First-principles data

DFT-r2SCAN predicts that the (001) surface plane of Ba2CdH6P4O16 (space group P21/c) (terminated by O over O, Ba (out of BaO) and O and, on the other side, terminated by O (out of BaO) over 2 H) has a mean surface energy of 0.66 J/m², a filled surface states above valence top of 0.27 eV, an empty surface states below conduction bottom of 0.80 eV and a mean tensile surface stress averaged over directions of 0.8 N/m.